First-principles data

r2SCAN+U+rVV10 and HSE06 predicts that FeBr₃ (space group R3̄) has a frequency of the strongest IR mode of 183 cm^-1, an integrated intensity of the strongest infrared absorption band of 550 km/mol, an IR intensity summed over all modes of 725 km/mol and a highest polar LO phonon frequency of 269 cm^-1.
r²SCAN gives BaZn₂Si₂O₇ (space group Cmcm) a frequency of the strongest IR mode of 981 cm^-1, an integrated intensity of the strongest infrared absorption band of 1501 km/mol, an IR intensity summed over all modes of 7119 km/mol and a highest polar LO phonon frequency of 1064 cm^-1.
r2SCAN+U and HSE06 predicts that Sr₂CoSbO₆ (space group C2/m) has a frequency of the strongest IR mode of 254 cm^-1, an integrated intensity of the strongest infrared absorption band of 1959 km/mol, an IR intensity summed over all modes of 9968 km/mol and a highest polar LO phonon frequency of 778 cm^-1.
r2SCAN+U and HSE06 predicts that Fe2CrTi3(PO4)6 (space group P1) has a frequency of the strongest IR mode of 947 cm^-1, an integrated intensity of the strongest infrared absorption band of 5169 km/mol, an IR intensity summed over all modes of 41010 km/mol and a highest polar LO phonon frequency of 1252 cm^-1.
r2SCAN+U and HSE06 gives AgNiInF6 (space group P-31c) a frequency of the strongest IR mode of 369 cm^-1, an integrated intensity of the strongest infrared absorption band of 803 km/mol, an IR intensity summed over all modes of 1681 km/mol and a highest polar LO phonon frequency of 501 cm^-1.
r²SCAN gives CaHfSi₂O₇ (space group C2) a frequency of the strongest IR mode of 926 cm^-1, an integrated intensity of the strongest infrared absorption band of 2222 km/mol, an IR intensity summed over all modes of 9957 km/mol and a highest polar LO phonon frequency of 1097 cm^-1.
r²SCAN gives LiSr₂(CN₂)I₃ (space group Fd3̄m) a frequency of the strongest IR mode of 2027 cm^-1, an integrated intensity of the strongest infrared absorption band of 2877 km/mol, an IR intensity summed over all modes of 4988 km/mol and a highest polar LO phonon frequency of 2041 cm^-1.
r²SCAN predicts that Ca₃Al₂O₆ (space group I4/mmm) has a frequency of the strongest IR mode of 437 cm^-1, an integrated intensity of the strongest infrared absorption band of 2394 km/mol, an IR intensity summed over all modes of 7922 km/mol and a highest polar LO phonon frequency of 825 cm^-1.
r²SCAN gives tetragonal Ru₂Si₃ (space group P4̄c2) a frequency of the strongest IR mode of 454 cm^-1, an integrated intensity of the strongest infrared absorption band of 1609 km/mol, an IR intensity summed over all modes of 7463 km/mol and a highest polar LO phonon frequency of 527 cm^-1.
r²SCAN gives Y₃ScO₆ (space group Cmc2₁) a frequency of the strongest IR mode of 309 cm^-1, an integrated intensity of the strongest infrared absorption band of 1311 km/mol, an IR intensity summed over all modes of 8935 km/mol and a highest polar LO phonon frequency of 693 cm^-1.
PBEsol+U predicts that AgZn(SO₄)₂ (space group C2/m) has a frequency of the strongest IR mode of 1059 cm^-1, an integrated intensity of the strongest infrared absorption band of 2911 km/mol, an IR intensity summed over all modes of 10045 km/mol and a highest polar LO phonon frequency of 1189 cm^-1.
r²SCAN gives Li₄GeS₄ (space group Pnma) a frequency of the strongest IR mode of 326 cm^-1, an integrated intensity of the strongest infrared absorption band of 499 km/mol, an IR intensity summed over all modes of 3465 km/mol and a highest polar LO phonon frequency of 487 cm^-1.